Calculations on orthorhombic BaO3 (Aea2, No. 41) with G0W0 with the Bethe-Salpeter equation (from r2SCAN) yield a theoretical optical gap by G0W0 and the Bethe-Salpeter equation of 3.87 eV, an energy of the lowest direct exciton by G0W0 and the Bethe-Salpeter equation of 3.87 eV and a theoretical binding energy of the exciton that the optical gap counts of 1.85 eV.